DFT results

IrPtCoRu (#99) by DFT-PBEsol => density of states within about 0.2 eV of the Fermi level 1.143 states/eV per atom, mean Fermi velocity 3.645 10⁵ m/s, spin polarisation near the Fermi level -27.29 %, largest spin moment on one atom 1.443 μB
SrSn2As2 (R-3m), on the lattice of NaSn2As2 by DFT-r2SCAN (remark: doubtful) => density of states within about 0.2 eV of the Fermi level 0.058 states/eV per atom
NbTi4N5 (#12) by LDA (VWN) => density of states within about 0.2 eV of the Fermi level 0.433 states/eV per atom
D019 SnV3 (#194) by MS2 => density of states within about 0.2 eV of the Fermi level 1.113 states/eV per atom
NiSb (#225) by DFT (LDA) => density of states within about 0.2 eV of the Fermi level 0.603 states/eV per atom, mean Fermi velocity 9.189 10⁵ m/s, energy relative to the P63/mmc structure 297.7 meV/atom
WC-type ZrTe, (0001)-plane biaxial strain: -0.75% by DFT-PBE (remark: doubtful) => density of states within about 0.2 eV of the Fermi level 0.149 states/eV per atom
tetragonal WSi2 (I4/mmm), -1% biaxial strain in the (001) plane by DFT (LDA) => density of states within about 0.2 eV of the Fermi level 0.091 states/eV per atom
CrZrN2 (#123) by DFT-r2SCAN => density of states within about 0.2 eV of the Fermi level 0.327 states/eV per atom, mean Fermi velocity 5.814 10⁵ m/s, spin polarisation near the Fermi level 42.44 %, largest spin moment on one atom 3.105 μB
D019 WCo3 (P63/mmc) by DFT-PBE => density of states within about 0.2 eV of the Fermi level 0.735 states/eV per atom, spin polarisation near the Fermi level -8.10 %, largest spin moment on one atom 0.307 μB
AlInTi6C2 (#123) by PW91 => density of states within about 0.2 eV of the Fermi level 0.623 states/eV per atom
Ga3Sb2As (#156), (0001)-plane biaxial strain: -0.75% by rev-vdW-DF2 => density of states within about 0.2 eV of the Fermi level 0.032 states/eV per atom
γ-CuTi-type AgTi by DFT-PBEsol => density of states within about 0.2 eV of the Fermi level 0.579 states/eV per atom, mean Fermi velocity 3.849 10⁵ m/s
ZnPdMn2 (#123), same cell size and shape as Mn2AuZn by DFT-PBE => density of states within about 0.2 eV of the Fermi level 0.595 states/eV per atom, mean Fermi velocity 4.969 10⁵ m/s, spin polarisation near the Fermi level -37.23 %, largest spin moment on one atom 3.653 μB
IrTaO4 (#65) by DFT-r2SCAN => density of states within about 0.2 eV of the Fermi level 0.184 states/eV per atom
Bi4Nb3Ta (#25) by DFT-PBE => density of states within about 0.2 eV of the Fermi level 0.305 states/eV per atom
MoReS4 (P-6m2) by DFT (LDA) => density of states within about 0.2 eV of the Fermi level 0.612 states/eV per atom, largest spin moment on one atom 0.000 μB
Zn3SiS (#156) by r2SCAN+SOC => density of states within about 0.2 eV of the Fermi level 0.145 states/eV per atom
Al3AuGd (#107) by DFT-PBEsol (remark: doubtful) => density of states within about 0.2 eV of the Fermi level 0.285 states/eV per atom, spin polarisation near the Fermi level -19.25 %
In (#225) by r2SCAN+rVV10 => density of states within about 0.2 eV of the Fermi level 0.425 states/eV per atom, mean Fermi velocity 15.39 10⁵ m/s, elastic constant C11 45.31 GPa, elastic constant C12 47.56 GPa, elastic constant C44 8.43 GPa
MoTaSe3Te, two-dimensional structure by rSCAN => density of states within about 0.2 eV of the Fermi level 0.480 states/eV per atom
BiGaNi2 (#26), +2.4% uniaxial strain parallel to [001] by DFT-PBEsol => density of states within about 0.2 eV of the Fermi level 0.360 states/eV per atom, energy relative to the unstrained cell 0.973 meV/atom, uniaxial stress, positive in tension 0.826 GPa
NbAlAs2Cl2 (#10), under 4 GPa pressure by PBE+D3(BJ) (remark: doubtful) => density of states within about 0.2 eV of the Fermi level 0.472 states/eV per atom
Sn2ZnNa6 (#12), (010)-plane biaxial strain: +1.2% by DFT-PBE => density of states within about 0.2 eV of the Fermi level 0.131 states/eV per atom
VOCl, two-dimensional structure, in-plane εxx = εyy = -1% by vdW-DF-C09 => density of states within about 0.2 eV of the Fermi level 0.898 states/eV per atom, spin polarisation near the Fermi level 100 %, largest spin moment on one atom 1.887 μB, energy relative to the unstrained cell 2.101 meV/atom, mean in-plane stress, positive in tension -1.092 N/m